According to HSE06, interstitial-type O defect near the boundary of non-crystalline HfO2 on non-crystalline SiO2 (1.3 Å into amorphous HfO2 from interface 1, bonded to 3 Hf at charge +1 and to 1 Hf + 1 Si at charge -2) (remark: one site in one model; includes a wider rearrangement of the stack; the defect moves or rebonds away from this site; not converged with the cell's size; its depth differs with its charge; this method missed its lab check; includes rebonding) has a mass-weighted displacement ΔQ between the charge states (0/-2) of 34.2 amu^½ Å. According to HISS, an iridium-on-titanium substitution in rutile TiO2 in No. 136 (net magnetization 1 μB (q = 0), 0 μB (q = -1)) (remark: depends on the cell's size) has a mass-weighted displacement ΔQ between the charge states (0/-1) of 1.10 amu^½ Å and a largest displacement of an atom between the charge states (0/-1) of 0.07 Å. At the HSE06 level, interstitial H near the interface of Hf0.5Zr0.5O2/SiO2 on Si(001) (0.6 Å into a-SiO2 from interface 2 (first SiO2-Hf0.5Zr0.5O2 interface), bonded to 1 O for q = +1, to 1 Hf for q = -1) (remark: one site in one model; one charge is only metastable; the H stays a proton, with its electrons on the stack's own atoms; this method missed its lab check; includes rebonding) shows a mass-weighted displacement ΔQ between the charge states (+1/0) of 11.8 amu^½ Å. At the r2SCAN level, Ru on In's site in zinc-blende InP in F-43m (net spin 0 μB at charge +1 and 1 μB at charge 0) shows a mass-weighted displacement ΔQ between the charge states (+1/0) of 2.33 amu^½ Å and a largest displacement of an atom between the charge states (+1/0) of 0.12 Å. According to HISS, interstitial Ga in zinc-blende GaP in F-43m (net spin 1 μB at charge 0 and 0 μB at charge -1) (remark: one charge is never the lowest (negative U)) has a mass-weighted displacement ΔQ between the charge states (0/-1) of 3.51 amu^½ Å and a largest displacement of an atom between the charge states (0/-1) of 0.34 Å. At the HSE06 level, interstitial O near the orthorhombic Hf0.5Zr0.5O2(100)/amorphous SiO2 interface (on the amorphous SiO2 side of interface 2 at 0.5 Å, 1 O + 1 Zr neighbours in the 0 state and 1 Hf + 1 Si + 1 Zr in the -2 state) (remark: one site in one model; a metastable level; the defect moves or rebonds away from this site; this method missed its lab check; includes rebonding) shows a mass-weighted displacement ΔQ between the charge states (0/-1) of 6.9 amu^½ Å. At the HISS level, the vacancy–oxygen complex (V_Ge–O_i) in Ge-I (net magnetization 0 μB (q = 0), 1 μB (q = -1)) shows a mass-weighted displacement ΔQ between the charge states (0/-1) of 2.75 amu^½ Å and a largest displacement of an atom between the charge states (0/-1) of 0.13 Å. At the HISS level, an antimony-on-nitrogen substitution in wurtzite AlN in No. 186 (total spin moment of 0 μB in the +4 charge state and 1 μB in the +3 charge state, with a metastable structure in the +3 charge state) (remark: one charge is never the lowest (negative U); the spin is unsure; an unsure charge correction) shows a mass-weighted displacement ΔQ between the charge states (+4/+3) of 5.69 amu^½ Å and a largest displacement of an atom between the charge states (+4/+3) of 0.45 Å. According to HISS, interstitial C next to interstitial O in 4H-SiC in P63mc (net spin 0 μB at charge 0 and 1 μB at charge -1, in a metastable form at charge 0) has a mass-weighted displacement ΔQ between the charge states (0/-1) of 0.81 amu^½ Å and a largest displacement of an atom between the charge states (0/-1) of 0.07 Å. According to r2SCAN, a copper-on-yttrium substitution in cubic Y2O3 in No. 206 (Y site type: 6 × O at mean 2.28 Å, spin polarization 1 μB at q = -1 and 0 μB at q = -2) (remark: it has rearranged away from the named sites) has a mass-weighted displacement ΔQ between the charge states (-1/-2) of 4.80 amu^½ Å and a largest displacement of an atom between the charge states (-1/-2) of 0.50 Å. At the HSE06 level, a Si vacancy defect near the (001) Si/HfO2 interface (4.6 Å into the Si from interface 2, the lower (001) face of Si against HfO2, at a site bonded to 4 Si) (remark: one site in one model; one charge is only metastable; this method missed its lab check; includes rebonding) shows a mass-weighted displacement ΔQ between the charge states (+2/0) of 17.0 amu^½ Å. At the HSE06 level, substitutional Zn on an Al site near the amorphous Al2O3/amorphous InGaZn4O7 interface (5.1 Å deep in the a-Al2O3 layer measured from interface 2, bonded to 5 O) (remark: one site in one model; a metastable level; includes a wider rearrangement of the stack; involves a charge at which the stack's own anions bond to each other; not converged with the cell's size; this method missed its lab check; includes rebonding) shows a mass-weighted displacement ΔQ between the charge states (+1/0) of 11.4 amu^½ Å. At the DD-r2SCAN level, the tin–tungsten complex (Sn_In–W_In) in monoclinic InGaZnO4 in No. 10 (ordered cations, on the In site with 6 O neighbours (mean 2.19 Å) and the In site with 6 O neighbours (mean 2.19 Å), spin 1 μB at q = +3 and 2 μB at q = +2, metastable configuration at q = +2) (remark: the pair isn't bound at some charges) shows a mass-weighted displacement ΔQ between the charge states (+3/+2) of 2.02 amu^½ Å and a largest displacement of an atom between the charge states (+3/+2) of 0.14 Å. At the DD-r2SCAN level, the boron–vacancy complex (B_Ga–V_N) in wurtzite GaN (net magnetization 0 μB (q = +3), 1 μB (q = +2)) (remark: one charge is never the lowest (negative U)) shows a mass-weighted displacement ΔQ between the charge states (+3/+2) of 4.14 amu^½ Å and a largest displacement of an atom between the charge states (+3/+2) of 0.28 Å. According to HSE06, the antimony–vacancy complex (Sb_Si–V_Si) in zinc-blende SiGe (chemically ordered alloy, total spin moment of 2 μ_B in the -1 charge state and 1 μ_B in the -2 charge state) (remark: the same atoms are lower as another defect; the spin is unsure; it has rearranged away from the named sites) has a mass-weighted displacement ΔQ between the charge states (-1/-2) of 13.48 amu^½ Å and a largest displacement of an atom between the charge states (-1/-2) of 1.39 Å. At the HSE06 level, oxygen vacancy near the interface of germanium (001) with HfO2 (d = 3.4 Å into a-HfO2 from interface #1, Ge(001) (upper face)/HfO2, site CN = 3 (to Hf)) (remark: one site in one model; includes a wider rearrangement of the stack; the defect moves or rebonds away from this site; a lower structure may be missing; this method missed its lab check; includes rebonding) shows a mass-weighted displacement ΔQ between the charge states (+2/0) of 16.9 amu^½ Å. At the DD-r2SCAN level, the antimony–silicon complex (Sb_Si–Si_i) in diamond cubic Si in No. 227 (net magnetization 1 μB (q = +2), 0 μB (q = +1)) (remark: it has rearranged away from the named sites; the pair isn't bound at some charges) shows a mass-weighted displacement ΔQ between the charge states (+2/+1) of 2.05 amu^½ Å and a largest displacement of an atom between the charge states (+2/+1) of 0.31 Å. According to HSE06, a phosphorus-on-oxygen substitution in β-Ga2O3 (O site, CN = 3 (Ga), d_avg = 1.91 Å, M = 0 μB (q = +3), 1 μB (q = +2), metastable at q = +3) (remark: it has rearranged away from the named sites; one charge is never the lowest (negative U)) has a mass-weighted displacement ΔQ between the charge states (+3/+2) of 5.47 amu^½ Å and a largest displacement of an atom between the charge states (+3/+2) of 0.59 Å. At the DD-r2SCAN level, an iron-on-lanthanum substitution in hexagonal La2O3 (total spin moment of 6 μB in the +3 charge state and 7 μB in the +2 charge state, with a metastable structure in the +3 charge state) (remark: the same atoms are lower as another defect; may be a broken-symmetry spin state) shows a mass-weighted displacement ΔQ between the charge states (+3/+2) of 3.37 amu^½ Å and a largest displacement of an atom between the charge states (+3/+2) of 0.13 Å. At the HSE06 level, the carbon–germanium complex (C_Si–Ge_Si) in low quartz (SiO2) (net magnetization 1 μB (q = +1), 0 μB (q = 0)) shows a mass-weighted displacement ΔQ between the charge states (+1/0) of 6.09 amu^½ Å and a largest displacement of an atom between the charge states (+1/0) of 0.75 Å. According to HSE06+D3(BJ), an O dangling bond (backed by one Al) near the interface of amorphous Al2O3 on monolayer WSe2 (in the amorphous Al2O3, 1.2 Å away from interface 2) (remark: one site in one model; one charge is only metastable; includes a wider rearrangement of the stack; not converged with the cell's size; this method missed its lab check; includes rebonding) has a mass-weighted displacement ΔQ between the charge states (+1/0) of 6.9 amu^½ Å. At the HSE06 level, interstitial-type O defect near the boundary of non-crystalline HfO2 on non-crystalline InGaZnO4 (interface 1, depth 0.0 Å (a-HfO2), coordinated by 2 O at charge +2 and by 1 Ga, 1 Hf, 1 Zn at charge -2) (remark: one site in one model; includes a wider rearrangement of the stack; the defect moves or rebonds away from this site; not converged with the cell's size; its depth differs with its charge; this method missed its lab check; includes rebonding) shows a mass-weighted displacement ΔQ between the charge states (0/-2) of 50.7 amu^½ Å. At the HSE06 level, O vacancy near the amorphous La2O3/amorphous SiO2 interface (4.4 Å deep in the a-SiO2 layer measured from interface 1, bonded to 2 Si) (remark: one site in one model; includes a wider rearrangement of the stack; not converged with the cell's size; an unsure charge correction; this method missed its lab check; includes rebonding) shows a mass-weighted displacement ΔQ between the charge states (+1/0) of 30.5 amu^½ Å. At the r2SCAN level, a nickel-on-boron substitution in c-BN (net magnetization 2 μB (q = +1), 3 μB (q = 0)) shows a mass-weighted displacement ΔQ between the charge states (+1/0) of 0.42 amu^½ Å and a largest displacement of an atom between the charge states (+1/0) of 0.04 Å.